Sc₄PdPt₂Ga in R3̄m, no. 166, +0.75% uniaxial strain along [0001] / HSE06 / calculated band gap E_g: 0.00 eV
RbScTe₂ in R3̄m, no. 166 / AM05 / average volume per atom: 33.5 Å³ per atom